{"compound": "K6Ta3Nb3O12(BO3)4", "space_group": "Pm", "method": "HSE06", "calculated bandgap energy [eV]": 3.87}
{"compound": "Ba16InGa7Nb8O48", "space_group": "Fm-3m", "method": "r2SCAN", "bulk elastic modulus [GPa]": 167}
{"compound": "HfGeC6", "space_group": "P63mc", "method": "r2SCAN", "heat of formation [eV/atom]": 0.82}
{"compound": "Cu2HfTe3", "space_group": "C2/m", "method": "HSE06", "calculated smallest valence-to-conduction band separation at the same k-point [eV]": 0.38, "calculated energy gap including spin-orbit interaction [eV]": 0.15, "calculated density [g cm⁻³]": 7.33, "energy relative to competing phases [meV per atom]": 75}
{"compound": "LiBeSb(210) surface", "space_group": "F-43m", "method": "r2SCAN", "surface energy σ [J/m^2]": 0.95}
{"compound": "Zn2SnSiSb4(112) surface", "space_group": "I-4", "method": "r2SCAN", "surface energy σ [J/m^2]": 0.57}
{"compound": "Ga8Te7Se5", "space_group": "P1", "method": "r2SCAN+rVV10", "volume per atom [Å3/atom]": 28.2}
{"compound": "TaNb2N4", "space_group": "P4/mmm", "method": "r2SCAN", "heat of formation [eV/atom]": -1.11}
{"compound": "ScNiC2", "space_group": "P4/nmm", "system": "wavelength: 633, thickness: 10", "method": "r2SCAN", "CIELAB b*": 2, "chroma in the L*a*b* color space": 3, "flat-surface solar absorptance [%]": 51, "visible light transmittance of a film 10 nm thick [%]": 30, "spectral width of the hyperbolic region [eV]": 0.00, "absolute reflectance anisotropy between polarizations at 633 nm [points]": 30}
{"compound": "LiGaTe2", "space_group": "P-4m2", "method": "r2SCAN+rVV10", "net spin moment [μ_B/atom]": 0.00}
{"compound": "ordered ScGa0.5Al2.5", "space_group": "I4mm", "method": "r2SCAN", "heat of formation [eV/atom]": -0.44}
{"compound": "SrLu2H4O2", "space_group": "I4/mmm", "method": "HSE06", "calculated bandgap energy [eV]": 1.22}